First-principles data

Ta9VMo6 (space group Cm), far pair
functional: DFT-PBEsol
DOS within ~0.4 eV of EF: 0.897 states/eV per atom
pair binding energy (negative = bound): -0.081 eV